Task: estimate the DFT-r2SCAN result for In$_3$Pt$_2$Ca$_3$(10$\bar{1}$0) in P$\bar{6}$2m (19.1 Å film) (remark: doubtful).
Answer: density of states within about 0.2 eV of the Fermi energy 0.536 states/eV per atom

Q: What does DFT-PBEsol give for SnAuHf$_4$N$_2$ in P$\bar{6}$m2?
A: The density of states within about 0.2 eV of the Fermi energy is 0.369 states/eV per atom, the arithmetic mean of the Voigt and Reuss shear moduli is 88.78 GPa, the Young's modulus (Voigt–Reuss–Hill average) is 228.3 GPa, the c$_{11}$ is 278.7 GPa, the c$_{12}$ is 108.8 GPa and the c$_{13}$ is 132.3 GPa.

Q: What does DFT-PBEsol give for Zn$_3$AuMg$_4$ in R$\bar{3}$m?
A: The density of states within about 0.2 eV of the Fermi energy is 0.299 states/eV per atom.

Task: estimate the DFT-HSE06 result for BiSn$_3$Te$_4$ in R$\bar{3}$m.
Answer: density of states within about 0.2 eV of the Fermi energy 0.503 states/eV per atom

Task: estimate the DFT-r2SCAN result for Sn$_2$Pd$_4$YMg(11$\bar{2}$0) in R$\bar{3}$m (11.5 Å film).
Answer: density of states within about 0.2 eV of the Fermi energy 0.437 states/eV per atom

Task: estimate the HSE12 result for Cu$_2$PtRh(11$\bar{2}$0) in R3m (8.0 Å film) (remark: doubtful).
Answer: density of states within about 0.2 eV of the Fermi energy 0.431 states/eV per atom

Q: What does DFT-HSE06 give for Cu$_3$Pt(0001) in P6$_3$/mmc (4.2 Å film) (remark: doubtful)?
A: The density of states within about 0.2 eV of the Fermi energy is 0.330 states/eV per atom.

Task: estimate the SG4 result for Pd$_3$Ge(010) in Pnma (7.8 Å film).
Answer: density of states within about 0.2 eV of the Fermi energy 0.499 states/eV per atom

Task: estimate the optB88-vdW result for MoTi$_2$HfN$_4$(11$\bar{2}$0) in P$\bar{3}$m1 (7.3 Å film).
Answer: density of states within about 0.2 eV of the Fermi energy 0.497 states/eV per atom

Q: What does WC give for the (110) surface of Au8Ag in I4/mmm (12.2 Å film)?
A: The density of states within about 0.2 eV of the Fermi energy is 0.321 states/eV per atom.

Task: estimate the MS-B86bl result for Al$_2$CoRh(110) in Fm$\bar{3}$m (12.3 Å film).
Answer: density of states within about 0.2 eV of the Fermi energy 0.407 states/eV per atom

Q: What does BLYP give for Sn$_4$PtIr in P4/mmm?
A: The density of states within about 0.2 eV of the Fermi energy is 0.257 states/eV per atom.